DFT results

Q: What does r2SCAN give for shear displacement of 1/2[1-10] across the (110) slip plane in cubic ZnS (F-43m, No. 216)?
A: The magnitude of the slip vector is 3.812 Å.

Q: What does r2SCAN give for slip by 1/2[1-10] on (111) in SiC (F-43m) (in the shuffle set)?
A: The magnitude of the slip vector is 3.080 Å.

Q: What does r2SCAN give for shear displacement of 1/3[1-100] across the (0001) slip plane in hexagonal GaN (P6_3mc, No. 186) (glide set, electron-doped to 10×10²⁰ e⁻/cm³)?
A: The magnitude of the slip vector is 1.838 Å.

Q: What does r2SCAN give for slip by [001] on (100) in V (Im-3m)?
A: The magnitude of the slip vector is 2.983 Å.

Task: estimate the r2SCAN result for shear displacement of 1/3[-12-10] across the (10-10) slip plane in hexagonal CdS (P6_3mc, No. 186) (interlayer gap 2.36 Å at the cut, equibiaxial compressive strain of 2% within the slip plane).
Answer: magnitude of the slip vector 4.081 Å

Task: estimate the r2SCAN result for slip by 1/3[-12-10] on (10-10) in ZnO (P63mc) (between atomic planes 1.87 Å apart, with 10×10²⁰ free holes per cm³).
Answer: magnitude of the slip vector 3.236 Å

Task: estimate the r2SCAN result for shear displacement of 1/2[1-10] across the (110) slip plane in cubic TiN (Fm-3m, No. 225).
Answer: magnitude of the slip vector 2.993 Å

Task: estimate the r2SCAN result for shear displacement of 1/2[110] across the (001) slip plane in cubic Pt (Fm-3m, No. 225).
Answer: magnitude of the slip vector 2.787 Å